Calculated properties

DFT (PBEsol) predicts that a sheet of TaSn2S3Se3 has a density of states within about 0.4 eV of the Fermi level of 0.248 states/eV per atom.

LAK gives the point defect Hf_{Fe} in bcc elemental iron (No. 229) (x_Hf = 12.5%) a density of states within about 0.4 eV of the Fermi level of 0.782 states/eV per atom, a spin polarisation near the Fermi level of -63.08 %, a net spin moment of the cell of 17.7 μB and a largest spin moment on one atom of 3.026 μB.

DFT (PBEsol) gives monoclinic Sr2HfRuO6 (No. 12) a density of states within about 0.4 eV of the Fermi level of 0.298 states/eV per atom, a spin polarisation near the Fermi level of -66.49 % and a largest spin moment on one atom of 1.381 μB.

DFT (PBE) predicts that the point defect Pt_{Cu} in cubic CuAu7 (No. 225) (1/4 substitution) has a density of states within about 0.4 eV of the Fermi level of 0.304 states/eV per atom.

r2SCAN meta-GGA predicts that hexagonal NbWSe4 (No. 187) has a density of states within about 0.4 eV of the Fermi level of 0.376 states/eV per atom.

DFT (PBEsol) predicts that the point defect Ni_{Co} in B2 cobalt monoaluminide (No. 221) (x_Ni = 12.5%) (remark: doubtful) has a density of states within about 0.4 eV of the Fermi level of 0.497 states/eV per atom.

r2SCAN meta-GGA gives a neutral Al vacancy (site 3 of 3) in D023 ZrAl3 (I4/mmm) (32-atom cell) a density of states within about 0.4 eV of the Fermi level of 0.267 states/eV per atom.

DFT-LDA gives the point defect Ga_{Co} (6-fold site) in tetragonal Co9S8 (nonacobalt octasulfide) (No. 139) (1/18 substitution) a density of states within about 0.4 eV of the Fermi level of 0.565 states/eV per atom.